crystal  symmetry  system  method  remark  result
RuSi  No. 221  Al impurity, rich limits set by the pure elements or spontaneous vacancies, ignoring other compounds  optB86b-vdW on r2SCAN geometries  not checked against measurements  Q_int (equilibrium, Ru-rich, from the most stable site) 8.47 eV; Q_int (equilibrium, Si-rich, from the most stable site) 7.87 eV
wurtzite GaN  -  Mn-for-Ga substitution paired with a P-for-N substitution (Mn(Ga)–P(N)), charge +2, spin 1, about C3v symmetry, nucleus: Ga with 3 N at 1.92 Å and 1 P at 2.27 Å, 3.7 Å from the atom with the most spin, mean of 3 alike  HSE06 hybrid DFT  -  ⁶⁹Ga quadrupole coupling constant 21.5 MHz; quadrupolar asymmetry parameter ηQ 0.15; Voronoi atomic spin population ρ 0.006 electrons; Ns↑ − Ns↓ in the atom's PAW sphere 0.001 electrons; net p-electron spin within the atom's projector augmented-wave sphere 0.005 electrons
gaseous CCl2  -  name: dichloromethylene  binary-encounter-Bethe (BEB) theory on G0W0 levels//ωB97X-D3(BJ)  not checked against measurements  kiz (Maxwellian, Te = 2 eV) 1.7e-16 m³/s; kiz (Maxwellian, Te = 3 eV) 1.5e-15 m³/s; kiz (Maxwellian, Te = 5 eV) 1.1e-14 m³/s; kiz (Maxwellian, Te = 10 eV) 5.8e-14 m³/s
the gas-phase protolysis B(CH3)2(NH2) + NH3 → B(CH3)(NH2)2 + CH4  -  -  r2SCAN-D4//ωB97X-D3(BJ)  -  enthalpy change of the reaction at 298 K -91.1 kJ mol⁻¹
Σ17 (410)[001] symmetric tilt grain boundary in fcc Cu  -  pulled along its normal at 0 K with the lateral lattice held, 54-site bicrystal 3.6 Å across at its narrowest with boundaries 12 Å apart, 450 eV cutoff, strain counted from the clean bicrystal's length, tension positive  RPBE  not fully relaxed  σn at ε = 15% 7.4 GPa
CH3 adsorbed on Mo(110) precovered with 2.3 acac per nm²  -  1.75 nm² cell, acac: acetylacetonate  rev-vdW-DF2  this method missed its lab check on clean surfaces; the layer has a lower arrangement that the search missed  adsorption energy ΔE_ads (exothermic negative) -2.62 eV
wurtzite AlN  -  Mg-for-Al substitution paired with a vacancy on the Al sublattice (Mg(Al)–V(Al)), net spin 2 μB at charge +2 and 1 μB at charge +1, in a metastable form at charge +1  DD-r2SCAN + one-dimensional multiphonon theory with HSE06 coupling  the same atoms are lower as another defect; one charge is never the lowest (negative U); from an extrapolated curve; such values missed their lab check badly, and real capture can be far faster  direct nonradiative multiphonon hole capture cross section at T = 300 K, initial charge state +1 1.4e-18 cm²
amorphous In-Zn oxide (In:Zn = 1:1)  -  O atom (bonded to 2 In and 2 Zn; 3.21 Å from the defect) at interstitial H (charge +1; as a hydroxyl; nearest metals Zn at 2.5 Å, Zn at 2.5 Å, In at 2.6 Å, Zn at 2.9 Å and Zn at 2.9 Å)  r2SCAN meta-GGA  such values missed their lab check; a learned potential made the glass  ¹⁷O quadrupole coupling constant (C_Q) 2.55 MHz; ηQ 0.33
a Si vacancy near the interface of SiO2 on Si(111)  -  8.0 Å into the Si from interface 1, at a site bonded to 4 Si  HSE06 hybrid DFT  one site in one model; one charge is only metastable; this method missed its lab check  Fermi level above the amorphous SiO2 VBM at which charge states +1 and 0 have equal formation energy 3.49 eV; Ec − E(+1/0), amorphous SiO2 3.98 eV
a single Ga adatom on monolayer 1T-ZrS2  -  -  transition-state theory on PBEsol with r2SCAN+rVV10's prefactor  the same calculation in r2SCAN+rVV10 missed its lab check on barriers  site-to-site jump frequency per path along the easiest direction at 25 °C 9.6e+08 s⁻¹; site-to-site jump frequency per path along the easiest direction at 100 °C 4.3e+09 s⁻¹; site-to-site jump frequency per path along the easiest direction at 250 °C 2.4e+10 s⁻¹; site-to-site jump frequency per path along the easiest direction at 400 °C 6.3e+10 s⁻¹
polar orthorhombic HfO2  No. 29  La-for-Hf substitution paired with an Y-for-Hf substitution (La(Hf)–Y(Hf)), charge -1, spin 1/2, about C1 symmetry, nucleus: O with 1 Hf at 2.06 Å, 1 O at 2.12 Å, 1 Y at 2.23 Å and 1 La at 2.29 Å, with the most spin  HSE06 hybrid DFT  this charge is never the stable one; the electron may be partly the host's own  smallest-magnitude principal value of the ¹⁷O hyperfine tensor 33.6 MHz; oxygen-17 hyperfine interaction tensor eigenvalue with the middle absolute value 35.2 MHz; largest-magnitude principal value of the ¹⁷O hyperfine tensor -240 MHz; core spin-polarisation contribution to A_iso(¹⁷O) 78.7 MHz
an α-In2Se3-type monolayer of In2Se2Te (Se-In-Se-In-Te from the bottom)  -  relaxed from a polar start, fourfold metal below and sixfold above  r2SCAN+rVV10  not checked against measurements; rough, as the gap is nearly or fully closed; another form is lower than the polar one  shortest In–Se bond length for 4-coordinate In 2.52 Å; maximum In-Se distance for In with 4 neighbors 2.67 Å; In-Te bond length (6-coordinated In) 2.84 Å; In-Se bond length (6-coordinated In) 2.90 Å
clean Rh(111) surface  -  band of the symmetric B-F stretch of F bonded to B (one mode per cell) at the reacting site before the step F* + BF2* → BF3 (earlier: BF3 dissociates at its bond to F), 1.0 nm² cell  rev-vdW-DF2  such values missed their lab check in r2SCAN+rVV10  harmonic vibrational wavenumber ν̃ 1007 cm⁻¹
gaseous Ru(C4H6)(CO)3  -  name: (butadiene)tricarbonylruthenium  binary-encounter-Bethe (BEB) theory on G0W0 levels//ωB97X-D3(BJ)  not checked against measurements  kiz (Maxwellian, Te = 2 eV) 8.6e-16 m³/s; kiz (Maxwellian, Te = 3 eV) 5.9e-15 m³/s; kiz (Maxwellian, Te = 5 eV) 3.4e-14 m³/s; kiz (Maxwellian, Te = 10 eV) 1.7e-13 m³/s
zinc-blende SiC  -  Pt-for-Si substitution (Pt(Si)), 3C polytype, charge +1, spin 1/2, about C1 symmetry, nucleus: C with 3 Si at 1.86 to 1.89 Å and 1 Pt at 2.03 Å, 2.03 Å from the atom with the most spin  HSE06 hybrid DFT  -  smallest-magnitude principal value of the ¹³C hyperfine tensor 9.48 MHz; A(¹³C) principal value (second largest in magnitude) 10.3 MHz; A(¹³C) principal value (largest in magnitude) 77.8 MHz; core-polarization contribution to the ¹³C isotropic hyperfine coupling constant -25.7 MHz
Ir(100): cyclo[C(O)CCHCHCHCH]* → cyclo[CCCHCHCHCH]* + O*  -  -  rev-vdW-DF2  -  O-C bond length in the transition state (breaking bond) 1.85 Å; magnitude of the TS imaginary frequency with the slab atoms held fixed 418 cm⁻¹; total net Bader charge of the adsorbed species in the TS geometry -0.79 e; change in forward activation energy on including zero-point energy -0.05 eV
the reaction (CH3)3CNH2* → CH3C(CH2)(CH3)NH2* + H* on Ru(0001) precovered with 1.3 PhEt per nm²  -  1.59 nm² cell, PhEt: ethylbenzene  optB88-vdW//rev-vdW-DF2  the same calculation in rev-vdW-DF2 missed its lab check on clean surfaces' barriers; any barrier to entering the layer is left out  transition-state energy relative to the gas-phase reactant -0.50 eV
amorphous Ga-Zn oxide (Ga:Zn = 5:1)  -  O atom (of those within 4 Å) whose 1s level changes most at interstitial H (charge -1)  HSE06 on r2SCAN geometries  such values missed their lab check; a learned potential made the glass; some sites include a lasting rearrangement of the glass; most sites probably have a lower form  average magnitude of C_Q = e²qQ/h for ¹⁷O over the 4 sites with a bonding environment of 3 Ga and 1 Zn 3.51 MHz
amorphous In-Ga mixed oxide with a molar In-to-Ga ratio of 1:5  -  Ga atom (bonded to 4 O; 3.98 Å from the defect) at an O vacancy holding one H (charge -1; as H on metal; the missing O was bonded to 1 In and 2 Ga; nearest metals Ga at 1.6 Å, In at 1.7 Å, Ga at 2.2 Å, Ga at 3.3 Å and In at 3.4 Å)  r2SCAN meta-GGA  such values missed their lab check; a learned potential made the glass; metals trap two of the electrons, and in HSE06 such forms are almost never as stable as charge +1; includes a lasting rearrangement of the glass  ⁷¹Ga quadrupole coupling constant (C_Q) -16.3 MHz; ηQ 0.76
a-In–Ga–Zn–O with cation ratio In:Ga:Zn = 2:3:1  -  O atom (bonded to 1 In, 1 Ga and 2 Zn; 2.80 Å from the defect) at interstitial H (charge -1; as a hydroxyl; nearest metals Ga at 2.4 Å, Zn at 2.6 Å, In at 2.8 Å, Ga at 3.0 Å and Ga at 3.1 Å)  HSE06 on r2SCAN geometries  such values missed their lab check; a learned potential made the glass; metals trap two of the electrons, and in HSE06 such forms are almost never as stable as charge +1; includes a lasting rearrangement of the glass  ¹⁷O quadrupole coupling constant (C_Q) 2.67 MHz
gas-phase dissociation Ni(dmae)2 → Ni(dmae) + dmae  -  dmae: 2-dimethylaminoethoxo  ωB97M-V//ωB97X-D3(BJ)  not checked against measurements; the double hybrid and the other functionals disagree  dissociation energy at 0 K 4.45 eV
gaseous HfCpH2  -  name: (cyclopentadienyl)dihydridohafnium  G0W0@ωB97X-D3(BJ)//ωB97X-D3(BJ)  not checked against measurements  binding energy of occupied level 1 counted down from the HOMO, degenerate levels counted once 6.5 eV; binding energy of occupied level 2 counted down from the HOMO, degenerate levels counted once 9.4 eV; binding energy of occupied level 3 counted down from the HOMO, degenerate levels counted once 9.5 eV; binding energy of occupied level 4 counted down from the HOMO, degenerate levels counted once 9.7 eV; binding energy of occupied level 5 counted down from the HOMO, degenerate levels counted once 10.0 eV; binding energy of occupied level 6 counted down from the HOMO, degenerate levels counted once 10.5 eV
lone Ta atom adsorbed on Al(111) with both in-plane lattice constants expanded by 1.5%  -  -  transition-state theory on RPBE with r2SCAN+rVV10's prefactor  not checked against measurements; the adatom is metastable, as it's lower once it enters or rearranges the surface  site-to-site jump frequency per path along the easiest direction at 25 °C 1.4e+08 s⁻¹; site-to-site jump frequency per path along the easiest direction at 100 °C 9.8e+08 s⁻¹; site-to-site jump frequency per path along the easiest direction at 250 °C 8.9e+09 s⁻¹; site-to-site jump frequency per path along the easiest direction at 400 °C 3e+10 s⁻¹
clean alpha-Al2O3 (0001)  -  ordered monolayer of the phosphonic acid C7H9O3P (R-PO(OH)2 → RPO3H* + H*, R = benzyl, H* on a surface anion), 3.41 molecules per nm², 2 per cell  rev-vdW-DF2  not checked against measurements; protons moved, so the layer isn't quite the equation's product; includes a rearrangement of the surface  energy of reaction per attached molecule starting from the unfunctionalised substrate and the gas (negative if downhill) -4.01 eV; area-normalised energy of reaction between the uncoated substrate and the vapour (negative when exothermic) -13.7 eV/nm²